Simulation summary

trigonal CaCd2As2 [P-3m1] by PBEsol+D3(BJ) => min. optical phonon freq. at Γ (imag. as negative) 68.42 cm^-1
trigonal In6SbAs2P3 [P31m], -2% (0001) biaxial strain by GFN1-xTB (tight binding) => min. optical phonon freq. at Γ (imag. as negative) 16.14 cm^-1
C15 TiCo2 [Fd-3m] by PET-OMat-S (machine-learned potential) => min. optical phonon freq. at Γ (imag. as negative) 53.09 cm^-1
rhombohedral AsSbSeTe2 [R3m] by PET-MAD-S 1.6+D3(BJ) (machine-learned potential) => min. optical phonon freq. at Γ (imag. as negative) 41.12 cm^-1
high quartz (SiO2) by Vashishta (force field) => min. optical phonon freq. at Γ (imag. as negative) -100.7 cm^-1
tetragonal YIn2BN4 [I4/mmm] by MACE-MPA-0 (machine-learned potential) => min. optical phonon freq. at Γ (imag. as negative) -379.8 cm^-1
cubic ZnS, -3.6% (001) biaxial strain by Stillinger-Weber (force field) => min. optical phonon freq. at Γ (imag. as negative) 472.7 cm^-1
trigonal GaAl2P3 [P3m1], -1.6% (0001) biaxial strain by LDA => min. optical phonon freq. at Γ (imag. as negative) 80.06 cm^-1, average high-frequency dielectric constant 9.018
spinel CdAl2S4 by LDA => min. optical phonon freq. at Γ (imag. as negative) 98.77 cm^-1
orthorhombic Pd3Ni3Si2 [Pmmm] by SevenNet-l3i5 (machine-learned potential) => min. optical phonon freq. at Γ (imag. as negative) 48.61 cm^-1
γ-CuBr, (001) plane strained biaxially by +3%, remaining dimensions unchanged by PBEsol => min. optical phonon freq. at Γ (imag. as negative) 114.0 cm^-1
rutile-type RuO2, +1% axial strain in the [001] direction by GFN1-xTB (tight binding) => min. optical phonon freq. at Γ (imag. as negative) 146.3 cm^-1
monoclinic TiTaAg2 [P2/m] by PET-OMat-S (machine-learned potential) => min. optical phonon freq. at Γ (imag. as negative) 42.76 cm^-1
tetragonal NaZn2Ge2 [I4/mmm] by PBEsol => min. optical phonon freq. at Γ (imag. as negative) 50.87 cm^-1
GaBNP [P-6m2], -1% biaxial strain in the (0001) plane by PBE+D3(BJ) => min. optical phonon freq. at Γ (imag. as negative) 22.24 cm^-1
AgCu11Al4 [P-4m2] by PET-OMAD-S (machine-learned potential) => min. optical phonon freq. at Γ (imag. as negative) 69.75 cm^-1
MoS2, two-dimensional (2D) nanosheet, in-plane strain: +3%, biaxial by REBO (force field) => min. optical phonon freq. at Γ (imag. as negative) 279.5 cm^-1
tetragonal NaLaZr2O6 [P4/mmm] by MACE-MPA-0+D3(BJ) (machine-learned potential) => min. optical phonon freq. at Γ (imag. as negative) -91.45 cm^-1
tetragonal Ti2CO2 [I4/mmm] by r²SCAN+rVV10 => min. optical phonon freq. at Γ (imag. as negative) -220.1 cm^-1
1T-HfSe2 [P-3m1] by PET-OMat-S+D3(BJ) (machine-learned potential) => min. optical phonon freq. at Γ (imag. as negative) 88.28 cm^-1
trigonal Ga5AlN6 [P3m1], (10-10) plane strained biaxially by -3.6%, remaining dimensions unchanged by PBE => min. optical phonon freq. at Γ (imag. as negative) 75.34 cm^-1, average high-frequency dielectric constant 5.403, zero-frequency electronic refractive index (directional average) 2.324
LaB6 [Pm-3m], at 10 GPa by PBE => min. optical phonon freq. at Γ (imag. as negative) 206.2 cm^-1
trigonal CdHgSTe [P3m1], +1% axial strain in the [0001] direction by PBE+D3(BJ) => min. optical phonon freq. at Γ (imag. as negative) 19.28 cm^-1
monoclinic Sr2ZrPbO6 [C2/m] by SevenNet-0 (machine-learned potential) => min. optical phonon freq. at Γ (imag. as negative) 47.37 cm^-1
In5GaP5Sb [P3m1] by r2SCAN => min. optical phonon freq. at Γ (imag. as negative) 27.32 cm^-1
hexagonal TaMoSe4 [P-6m2] by PBE+D3(BJ) => min. optical phonon freq. at Γ (imag. as negative) 27.69 cm^-1
Ca2BiCl [P3m1] by LDA => min. optical phonon freq. at Γ (imag. as negative) 83.41 cm^-1
hexagonal InTe [P6_3/mmc], lattice parameters set to InSe values by rev-vdW-DF2 => min. optical phonon freq. at Γ (imag. as negative) 17.77 cm^-1
rhombohedral CoNi4Si10 [R-3m] by PET-OMat-S (machine-learned potential) => min. optical phonon freq. at Γ (imag. as negative) 56.48 cm^-1
monoclinic ordered NiGe0.25Si0.75 [Pm] by PBEsol => min. optical phonon freq. at Γ (imag. as negative) 137.7 cm^-1
orthorhombic Pb2SnTiO6 [Amm2] by PBEsol => min. optical phonon freq. at Γ (imag. as negative) -48.96 cm^-1, average high-frequency dielectric constant 6.567, zero-frequency electronic refractive index (directional average) 2.563
tetragonal InSe [I4/mcm], lattice parameters set to InTe values by MACE-MPA-0 (machine-learned potential) => min. optical phonon freq. at Γ (imag. as negative) -35.32 cm^-1